DFT results

At the r2SCAN level, an O atom (bonded to 3 In and 1 Ga; to 2 In and 2 Ga without the defect; 3.57 Å from the defect) at an O vacancy (charge 0; the missing O was bonded to 2 In and 2 Ga; nearest metals Ga at 1.7 Å, In at 2.3 Å, Ga at 2.4 Å, In at 2.5 Å and Ga at 3.5 Å) in amorphous In-Ga oxide (In:Ga = 3:1) (remark: not checked against measurements; a learned potential made the glass; the structure isn't a minimum in HSE06; it may ionize in a larger cell; with the core hole its sign may differ) shows an O 1s XPS binding energy shift (initial-state approximation) referenced to the mean of all O sites in the defect-free film of -0.06 eV and an initial-state oxygen 1s core-electron binding energy minus that of the same atom without the defect of -0.31 eV.
At the r2SCAN level, an O atom (bonded to 1 In and 3 Zn; 3.78 Å from the defect) at an O vacancy holding one H (charge +1; as H on metal; the missing O was bonded to 4 Zn; nearest metals Zn at 1.9 Å, Zn at 1.9 Å, Zn at 1.9 Å, Zn at 2.2 Å and Ga at 3.4 Å) in a-In–Ga–Zn–O with cation ratio In:Ga:Zn = 5:1:6 (remark: not checked against measurements; a learned potential made the glass; without the cell's charged background, about 0.2 eV higher per unit of positive charge; with the core hole its sign may differ) shows an O 1s XPS binding energy shift (initial-state approximation) referenced to the mean of all O sites in the defect-free film of 0.35 eV and an initial-state oxygen 1s core-electron binding energy minus that of the same atom without the defect of -0.06 eV.
According to r2SCAN, an O atom (bonded to 3 Ga; 3.98 Å from the defect) at an O vacancy holding two H (charge +2; as one H on metal and a hydroxyl; the missing O was bonded to 4 Zn; nearest metals Zn at 1.8 Å, Zn at 2.1 Å, Zn at 2.7 Å, Zn at 2.9 Å and Ga at 3.5 Å) in amorphous In-Ga-Zn oxide (In:Ga:Zn = 1:3:6) (remark: not checked against measurements; a learned potential made the glass; without the cell's charged background, about 0.2 eV higher per unit of positive charge; with the core hole its sign may differ) has an O 1s XPS binding energy shift (initial-state approximation) referenced to the mean of all O sites in the defect-free film of 0.74 eV and an initial-state oxygen 1s core-electron binding energy minus that of the same atom without the defect of 0.36 eV.
According to r2SCAN, an O atom (bonded to 2 In and 1 Ga; 3.21 Å from the defect) at an O vacancy holding two H (charge +2; as one H on metal and a hydroxyl; the missing O was bonded to 2 In and 2 Zn; nearest metals In at 2.1 Å, In at 2.1 Å, Zn at 2.2 Å, Zn at 2.5 Å and Ga at 3.4 Å) in InGaZnO4 (amorphous, quench rate = 3 K/ps) (remark: not checked against measurements; a learned potential made the glass; without the cell's charged background, about 0.2 eV higher per unit of positive charge; with the core hole its sign may differ) has an O 1s XPS binding energy shift (initial-state approximation) referenced to the mean of all O sites in the defect-free film of -0.10 eV and an initial-state oxygen 1s core-electron binding energy minus that of the same atom without the defect of 0.12 eV.
According to r2SCAN, an O atom (bonded to 4 In; 3.27 Å from the defect) at interstitial H (charge +1; as a hydroxyl; nearest metals Ga at 2.4 Å, In at 2.5 Å, In at 2.8 Å, In at 2.9 Å and In at 3.0 Å) in a-In–Ga–Zn–O with cation ratio In:Ga:Zn = 3:2:1 (remark: not checked against measurements; a learned potential made the glass; without the cell's charged background, about 0.2 eV higher per unit of positive charge; with the core hole its sign may differ) has an O 1s XPS binding energy shift (initial-state approximation) referenced to the mean of all O sites in the defect-free film of 0.24 eV and an initial-state oxygen 1s core-electron binding energy minus that of the same atom without the defect of 0.09 eV.
According to r2SCAN, an O atom (bonded to 2 In, 1 Ga and 1 Zn; 2.98 Å from the defect) at interstitial H (charge -1; as H on metal; nearest metals Zn at 1.7 Å, Zn at 1.8 Å, In at 3.0 Å, Ga at 3.0 Å and In at 3.2 Å) in amorphous In-Ga-Zn oxide (In:Ga:Zn = 2:1:2) (remark: not checked against measurements; a learned potential made the glass; usually not the lowest form at this charge; without the cell's charged background, about 0.2 eV higher per unit of positive charge; with the core hole its sign may differ) has an O 1s XPS binding energy shift (initial-state approximation) referenced to the mean of all O sites in the defect-free film of -0.15 eV and an initial-state oxygen 1s core-electron binding energy minus that of the same atom without the defect of 0.04 eV.
At the r2SCAN level, an O atom (bonded to 1 In and 3 Ga; 3.21 Å from the defect) at an O vacancy (charge 0; the missing O was bonded to 1 In, 2 Ga and 1 Zn; nearest metals In at 1.6 Å, Ga at 1.7 Å, Ga at 2.3 Å, Zn at 2.8 Å and Ga at 3.4 Å) in amorphous In-Ga-Zn oxide (In:Ga:Zn = 2:3:1) (remark: not checked against measurements; a learned potential made the glass; with the core hole its sign may differ) shows an O 1s XPS binding energy shift (initial-state approximation) referenced to the mean of all O sites in the defect-free film of 0.12 eV and an initial-state oxygen 1s core-electron binding energy minus that of the same atom without the defect of -0.18 eV.
At the r2SCAN level, an O atom (bonded to 3 In; 3.08 Å from the defect) at an O vacancy (charge 0; the missing O was bonded to 2 In, 1 Ga and 1 Zn; nearest metals Zn at 1.7 Å, In at 2.1 Å, In at 2.1 Å, Ga at 2.5 Å and In at 3.3 Å) in amorphous In-Ga-Zn oxide (In:Ga:Zn = 1:2:1) (remark: not checked against measurements; a learned potential made the glass; with the core hole its sign may differ) shows an O 1s XPS binding energy shift (initial-state approximation) referenced to the mean of all O sites in the defect-free film of -0.42 eV and an initial-state oxygen 1s core-electron binding energy minus that of the same atom without the defect of 0.15 eV.
According to r2SCAN, an O atom (bonded to 4 In; 3.34 Å from the defect) at interstitial H (charge -1; as H on metal; nearest metals In at 1.8 Å, In at 2.2 Å, In at 2.8 Å, In at 3.0 Å and In at 3.3 Å) in a-InZnO (In:Zn = 5:1) (remark: not checked against measurements; a learned potential made the glass; the structure isn't a minimum in HSE06; usually not the lowest form at this charge; without the cell's charged background, about 0.2 eV higher per unit of positive charge; with the core hole its sign may differ) has an O 1s XPS binding energy shift (initial-state approximation) referenced to the mean of all O sites in the defect-free film of 0.08 eV and an initial-state oxygen 1s core-electron binding energy minus that of the same atom without the defect of 0.02 eV.
At the r2SCAN level, an O atom (bonded to 1 In and 2 Zn; 1.67 Å from the defect) at interstitial H (charge -1; as a hydroxyl; nearest metals Zn at 2.4 Å, Zn at 2.5 Å, Zn at 2.6 Å, Zn at 2.7 Å and In at 2.8 Å) in amorphous In-Ga-Zn oxide (In:Ga:Zn = 1:1:2) (remark: not checked against measurements; a learned potential made the glass; it may ionize in a larger cell; metals trap two of the electrons, and in HSE06 such forms are almost never as stable as charge +1; without the cell's charged background, about 0.2 eV higher per unit of positive charge; with the core hole its sign may differ) shows an O 1s XPS binding energy shift (initial-state approximation) referenced to the mean of all O sites in the defect-free film of -0.56 eV and an initial-state oxygen 1s core-electron binding energy minus that of the same atom without the defect of 0.19 eV.
According to r2SCAN, an O atom (bonded to 1 In and 3 Zn; 2.02 Å from the defect) at an O vacancy (charge +2; the missing O was bonded to 2 In and 2 Zn; nearest metals Zn at 2.3 Å, Zn at 2.4 Å, In at 2.5 Å, In at 2.6 Å and Zn at 2.9 Å) in a-InZnO (In:Zn = 1:3) (remark: not checked against measurements; a learned potential made the glass; without the cell's charged background, about 0.2 eV higher per unit of positive charge; with the core hole its sign may differ) has an O 1s XPS binding energy shift (initial-state approximation) referenced to the mean of all O sites in the defect-free film of 0.34 eV and an initial-state oxygen 1s core-electron binding energy minus that of the same atom without the defect of 0.48 eV.
At the r2SCAN level, an O atom (bonded to 1 In and 2 Ga; 3.35 Å from the defect) at interstitial H (charge +1; as a hydroxyl; nearest metals Ga at 2.4 Å, In at 2.8 Å, Ga at 2.8 Å, In at 3.0 Å and Ga at 3.1 Å) in a-InGaO (In:Ga = 1:2) (remark: not checked against measurements; a learned potential made the glass; without the cell's charged background, about 0.2 eV higher per unit of positive charge; with the core hole its sign may differ) shows an O 1s XPS binding energy shift (initial-state approximation) referenced to the mean of all O sites in the defect-free film of 0.21 eV and an initial-state oxygen 1s core-electron binding energy minus that of the same atom without the defect of 0.02 eV.